Within a mean-field microkinetic model on optB88-vdW//rev-vdW-DF2 (worse than guessing on published processes), thermal ALD of NiSi on Ni/Si-terminated NiSi(010) (axes b < a < c) from Ni(CH2CHCH2)Cp, then SiH2Cl2 (doses: 10 Pa for 2 s then 100 Pa for 10 s, with 5 s purges) (remark: this model missed its lab check; growth from the precursor alone may be false; the precursor already loosens a ligand as it lands; the model has no sink for the precursor's carbon, so any that stays limits growth; some by-products' volatility is assumed; saturation is unsure, as dense layers rebuild the surface; unlimited, CVD-like growth from an endless supply of gas, off the film's composition, with solid C favoured; the amount may depend on the film's assumed reach) is found to have a net Ni growth per cycle (400 °C) of 52 atoms/nm² and a net Si growth per cycle (400 °C) of 86 atoms/nm².
The etch step (*Si)2(*SiH)SiH + HCl(g) → (*Si)(*SiH)SiHCl + *SiH (HCl breaking the Si-Si back bond; doped with P; P in place of a subsurface Si, two bonds from the site) on Si(100)-(2×1):H with one H per dimer atom (1.18 nm² slab model) was studied in HSE06-D3(BJ)//r2SCAN+rVV10 (remark: r2SCAN+rVV10 missed its lab check on barriers; a state is metallic, and so sensitive to the k-mesh; for very heavy doping, and the dopant's effect is uncertain by about 0.1 eV; its electronic state is in doubt; other bonds change too), where its activation barrier (from the adsorbed state) equals 1.45 eV, its transition-state energy (relative to the separated reactants) equals 1.21 eV, its reverse barrier (from an intermediate) equals 0.90 eV and its overall barrier (largest rise from any state to a later one) equals 1.45 eV.
a P42/mnm bct AlN (100) film, free-standing, 6 cation layers (indices based on a 5.3 × 5.3 × 3.1 Å unit cell, 2×1 supercell, coverage of 2 H2O per 33 Å² on each side) was studied in one-shot HSE06 on r2SCAN+rVV10 orbitals and geometries (remark: this method missed its lab check; sensitive to the arrangement of H; the k-mesh can miss a band edge), where its ionisation energy (from the bulk band edge, mean of both faces) equals 7.16 eV.
Within ωB97M-V//r2SCAN+rVV10, the reaction Zn(CH3)2(g) → ZnCH3* + CH3* (dissociative adsorption; ZnCH3 goes to the As atom and CH3 to the In atom) at two bonded surface atoms (bare In and bare As) on clean InAs(110) (1.57 nm² cell) (remark: not checked against measurements) is found to have an adsorption energy before reaction (negative if bound) of -0.86 eV and a reaction energy (from the separated reactants to the product) of -1.17 eV.
Within ωB97X-D3(BJ), the product complex of the gas-phase protolysis Cu(dmap)2 + HI → Cu(dmap)I + Hdmap (doublet; Hdmap: 1-dimethylamino-2-propanol, dmap: 1-dimethylamino-2-propoxide) is found to have a Cu-N distance (bond that the reaction breaks) of 2.10 Å, a Cu-N Mayer bond order (bond that the reaction breaks) of 0.49, a H-I distance (bond that the reaction breaks) of 2.65 Å, a H-I Mayer bond order (bond that the reaction breaks) of 0.09, a Cu-I distance (bond that the reaction forms) of 2.61 Å and a Cu-I Mayer bond order (bond that the reaction forms) of 0.77.
Within r2SCAN+rVV10//rev-vdW-DF2, the surface reaction of adsorbed NH3 with adsorbed O, giving adsorbed NH2 and OH, on the Al-terminated (110) face of D0₂₃-type ZrAl3 (remark: not checked against measurements) is found to have a reaction energy (each species adsorbed separately) of -0.49 eV.
Within r2SCAN on r2SCAN+rVV10 geometries, a C atom (bonded to 3 H and C; one of 4 alike) of intact adsorbed Ti(OEt)4 on hydroxylated α-Al2O3(0001), with 15.3 bridging OH per nm² (coverage 0.73 per nm²) is found to have a Bader charge of C (ground state) of -0.02 e, a Bader charge of C (with the core hole, counting its charge) of -1.10 e, an adsorbate's gain of Bader electrons with the core hole (which overstates the charge transfer) of 0.08 and a range of the initial-state C 1s shifts over the like atoms (highest less lowest) of 0.43 eV.
Within r2SCAN+rVV10, the etch step (*C)3Si• + ClF3(g) → (*C)3SiF + ClF2(g) (the dangling bond taking F from ClF3) on 4H-SiC(0001), with one H on each top Si atom (0.98 nm² cell) (remark: on the hexagonally stacked one of this polytype's two terraces) is found to have a calculated gap of the thin slab with its surface states (before the step) of 1.74 eV.